Calculated properties

| crystal | case | method | remark | result |
|---|---|---|---|---|
| non-crystalline InGaZnO4 | O atom (bonded to 1 Ga and 3 Zn; 1.80 Å from the defect) at interstitial H (charge -1; as a hydroxyl; nearest metals Zn at 2.3 Å, Ga at 2.4 Å, Zn at 2.6 Å, Ga at 2.7 Å and Zn at 2.7 Å) | r2SCAN | not checked against measurements; a learned potential made the glass; the structure isn't a minimum in HSE06; it may ionize in a larger cell; metals trap two of the electrons, and in HSE06 such forms are almost never as stable as charge +1; includes a lasting rearrangement of the glass; without the cell's charged background, about 0.2 eV higher per unit of positive charge; with the core hole its sign may differ | initial-state O 1s binding-energy shift (relative to its element's mean in the defect-free film) 0.33 eV; initial-state O 1s binding-energy shift (relative to the same atom without the defect) 0.16 eV |
| amorphous In-Ga-Zn oxide (In:Ga:Zn = 1:2:1) | O atom (bonded to 1 In, 1 Ga and 1 Zn; 2.75 Å from the defect) at interstitial H (charge +1; as a hydroxyl; nearest metals Zn at 2.4 Å, Ga at 2.4 Å, In at 2.4 Å, Ga at 2.8 Å and In at 2.8 Å) | r2SCAN | not checked against measurements; a learned potential made the glass; without the cell's charged background, about 0.2 eV higher per unit of positive charge; with the core hole its sign may differ | initial-state O 1s binding-energy shift (relative to its element's mean in the defect-free film) -0.33 eV; initial-state O 1s binding-energy shift (relative to the same atom without the defect) 0.05 eV |
| amorphous multicomponent oxide with In, Ga and Zn cations in a mole ratio of 2:1:3 | O atom (bonded to 1 In, 1 Ga and 2 Zn; 3.49 Å from the defect) at an O vacancy holding two H (charge 0; as two H on metals; the missing O was bonded to 1 In, 1 Ga and 2 Zn; nearest metals Ga at 1.9 Å, Zn at 2.1 Å, Zn at 2.1 Å, In at 2.4 Å and Zn at 3.3 Å) | r2SCAN | not checked against measurements; a learned potential made the glass; with the core hole its sign may differ | initial-state O 1s binding-energy shift (relative to its element's mean in the defect-free film) 0.25 eV; initial-state O 1s binding-energy shift (relative to the same atom without the defect) 0.04 eV |
| amorphous multicomponent oxide with In, Ga and Zn cations in a mole ratio of 1:1:2 | O atom (bonded to 1 In and 3 Zn; 3.78 Å from the defect) at an O vacancy (charge +2; the missing O was bonded to 1 Ga and 2 Zn; nearest metals Zn at 1.9 Å, Zn at 2.1 Å, Ga at 2.6 Å, Ga at 3.1 Å and Zn at 3.2 Å) | r2SCAN | not checked against measurements; a learned potential made the glass; without the cell's charged background, about 0.2 eV higher per unit of positive charge; with the core hole its sign may differ | initial-state O 1s binding-energy shift (relative to its element's mean in the defect-free film) -0.29 eV; initial-state O 1s binding-energy shift (relative to the same atom without the defect) -0.08 eV |
| amorphous In-Ga-Zn oxide (In:Ga:Zn = 3:1:2) | O atom (bonded to 3 In and 1 Zn; 3.22 Å from the defect) at an O vacancy (charge 0; the missing O was bonded to 2 In and 1 Ga; nearest metals In at 1.5 Å, In at 1.6 Å, Ga at 2.9 Å, Ga at 3.1 Å and In at 3.4 Å) | r2SCAN | not checked against measurements; a learned potential made the glass; it may ionize in a larger cell; includes a lasting rearrangement of the glass; with the core hole its sign may differ | initial-state O 1s binding-energy shift (relative to its element's mean in the defect-free film) -0.22 eV; initial-state O 1s binding-energy shift (relative to the same atom without the defect) -0.30 eV |
| amorphous multicomponent oxide with In, Ga and Zn cations in a mole ratio of 2:1:2 | O atom (bonded to 2 In, 1 Ga and 1 Zn; 3.30 Å from the defect) at interstitial H (charge -1; as a hydroxyl; nearest metals Ga at 2.3 Å, In at 2.4 Å, In at 2.6 Å, Zn at 2.7 Å and In at 2.9 Å) | r2SCAN | not checked against measurements; a learned potential made the glass; metals trap two of the electrons, and in HSE06 such forms are almost never as stable as charge +1; without the cell's charged background, about 0.2 eV higher per unit of positive charge; with the core hole its sign may differ | initial-state O 1s binding-energy shift (relative to its element's mean in the defect-free film) -0.12 eV; initial-state O 1s binding-energy shift (relative to the same atom without the defect) 0.13 eV |
| amorphous multicomponent oxide with In, Ga and Zn cations in a mole ratio of 2:1:1 | O atom (bonded to 3 In; 3.97 Å from the defect) at an O vacancy holding two H (charge +2; as one H on metal and a hydroxyl; the missing O was bonded to 1 In, 1 Ga and 2 Zn; nearest metals In at 1.8 Å, Zn at 2.0 Å, Zn at 2.2 Å, Ga at 2.4 Å and Zn at 3.6 Å) | r2SCAN | not checked against measurements; a learned potential made the glass; without the cell's charged background, about 0.2 eV higher per unit of positive charge; with the core hole its sign may differ | initial-state O 1s binding-energy shift (relative to its element's mean in the defect-free film) -0.33 eV; initial-state O 1s binding-energy shift (relative to the same atom without the defect) 0.00 eV |
| amorphous multicomponent oxide with In, Ga and Zn cations in a mole ratio of 1:1:4 | O atom (neighbours Zn at 1.93 Å (which has 4 O), Zn at 1.94 Å (4 O), Zn at 1.94 Å (4 O), In at 2.16 Å (6 O)), defect-free, quenched sample 2 | r2SCAN | not checked against measurements; a learned potential made the glass | initial-state O 1s binding-energy shift (relative to its element's mean in the defect-free film) -0.11 eV |
| amorphous In-Ga-Zn oxide (In:Ga:Zn = 4:1:1) | O atom (bonded to 3 In; 3.14 Å from the defect) at an O vacancy holding two H (charge +2; as one H on metal and a hydroxyl; the missing O was bonded to 3 In and 1 Ga; nearest metals In at 2.2 Å, In at 2.2 Å, In at 2.3 Å, Ga at 2.4 Å and In at 3.1 Å) | r2SCAN | not checked against measurements; a learned potential made the glass; without the cell's charged background, about 0.2 eV higher per unit of positive charge; with the core hole its sign may differ | initial-state O 1s binding-energy shift (relative to its element's mean in the defect-free film) -0.32 eV; initial-state O 1s binding-energy shift (relative to the same atom without the defect) 0.15 eV |
| amorphous In-Ga-Zn oxide (In:Ga:Zn = 4:2:3) | O atom (bonded to 1 In, 1 Ga and 1 Zn; 3.36 Å from the defect) at interstitial H (charge -1; as a hydroxyl; nearest metals Zn at 2.7 Å, Ga at 2.7 Å, Zn at 2.7 Å, In at 2.8 Å and In at 3.0 Å) | r2SCAN | not checked against measurements; a learned potential made the glass; metals trap two of the electrons, and in HSE06 such forms are almost never as stable as charge +1; includes a lasting rearrangement of the glass; without the cell's charged background, about 0.2 eV higher per unit of positive charge; with the core hole its sign may differ | initial-state O 1s binding-energy shift (relative to its element's mean in the defect-free film) -0.16 eV; initial-state O 1s binding-energy shift (relative to the same atom without the defect) 0.30 eV |
| non-crystalline Ga2O3 | O atom (bonded to 3 Ga; 2.43 Å from the defect) at an O vacancy holding one H (charge +1; as H on metal; the missing O was bonded to 4 Ga; nearest metals Ga at 1.8 Å, Ga at 2.1 Å, Ga at 2.2 Å, Ga at 2.3 Å and Ga at 3.4 Å) | r2SCAN | not checked against measurements; a learned potential made the glass; without the cell's charged background, about 0.2 eV higher per unit of positive charge; with the core hole its sign may differ | initial-state O 1s binding-energy shift (relative to its element's mean in the defect-free film) 0.59 eV; initial-state O 1s binding-energy shift (relative to the same atom without the defect) 0.59 eV |
| amorphous In-Ga-Zn oxide (In:Ga:Zn = 10:1:1) | O atom (bonded to 4 In; 3.00 Å from the defect) at an O vacancy (charge 0; the missing O was bonded to 3 In; nearest metals In at 1.4 Å, In at 2.1 Å, In at 2.2 Å, In at 3.2 Å and In at 3.6 Å) | r2SCAN | not checked against measurements; a learned potential made the glass; with the core hole its sign may differ | initial-state O 1s binding-energy shift (relative to its element's mean in the defect-free film) 0.09 eV; initial-state O 1s binding-energy shift (relative to the same atom without the defect) 0.04 eV |